DFT results

Calculations on the F interstitial in ZrSi$_2$O$_6$ (C2/c) with r²SCAN, against HSE06's band edges yield a donor ionization energy of 5.50 eV, a deepest defect level measured from the nearest band edge of 1.85 eV and an acceptor CTL w.r.t. VBM of 1.85 eV. With r²SCAN, against HSE06's band edges, we obtain for a substitutional Rh impurity at the Ti site in Ruddlesden-Popper Ti$_2$Ca$_3$O$_7$ a donor ionization energy of 2.37 eV, an acceptor CTL w.r.t. VBM of 2.04 eV and a deepest defect level measured from the nearest band edge of 2.02 eV. With a hydrogen-like model (on r²SCAN+rVV10's band mass), we obtain for interstitial Al in Ag2CuPTe4 (I-4) (remark: a hydrogen-like estimate) a donor ionization energy of 0.02 eV and a deepest defect level measured from the nearest band edge of 0.02 eV. Calculations on the F interstitial in Sn$_2$BeMgP$_4$ (I$\bar{4}$) with r²SCAN, against HSE06's band edges yield a donor ionization energy of 1.38 eV, an acceptor CTL w.r.t. VBM of 0.50 eV and a deepest defect level measured from the nearest band edge of 0.50 eV. With r²SCAN, against HSE06's band edges, we obtain for the H interstitial in phenakite-type lithium molybdate a donor ionization energy of 1.75 eV, a deepest defect level measured from the nearest band edge of 1.75 eV, an acceptor CTL w.r.t. VBM of 5.23 eV and a formation energy of H_i⁺ at the VBM relative to H$_2$ gas of -2.28 eV. Calculations on As on S's site in Sr2ZnS3 (Pnma) with r²SCAN, against HSE06's band edges yield a donor ionization energy of 2.60 eV, an acceptor CTL w.r.t. VBM of 1.51 eV and a deepest defect level measured from the nearest band edge of 1.51 eV. With r²SCAN+rVV10, against HSE06's band edges, we obtain for a substitutional C impurity at the Se site in ordered Mg$_{0.5}$Zn$_{0.5}$Se (Pmn2$_1$) a donor ionization energy of 2.62 eV and a deepest defect level measured from the nearest band edge of 0.89 eV. With r²SCAN, against HSE06's band edges, we obtain for interstitial H in GeO (P212121) a donor ionization energy of 0.59 eV, a deepest defect level measured from the nearest band edge of 0.59 eV, an acceptor CTL w.r.t. VBM of 1.05 eV and a formation energy of interstitial H⁺ with the Fermi level at the valence band maximum of 0.70 eV. With a hydrogen-like model (on r²SCAN's band mass), we obtain for interstitial Ga in Sr3Ga3SbSi2O14 (P321) (remark: a hydrogen-like estimate) a donor ionization energy of 0.04 eV. Calculations on the Cl interstitial in ordered Sb$_2$Se$_{1.5}$S$_{1.5}$ (Pmc2$_1$) with r²SCAN+rVV10, against HSE06's band edges yield a donor ionization energy of 0.57 eV, an acceptor CTL w.r.t. VBM of 0.92 eV and a deepest defect level measured from the nearest band edge of 0.57 eV. With r²SCAN, against HSE06's band edges, we obtain for the Cu interstitial in ordered Sc$_{0.25}$Al$_{0.75}$N (Cm) a donor ionization energy of 1.13 eV and a deepest defect level measured from the nearest band edge of 1.13 eV. Calculations on Co on Zn's site in Zn3BeSe4 (P-43m) with r²SCAN, against HSE06's band edges yield a donor ionization energy of 2.98 eV, an acceptor CTL w.r.t. VBM of 2.29 eV and a deepest defect level measured from the nearest band edge of 0.70 eV.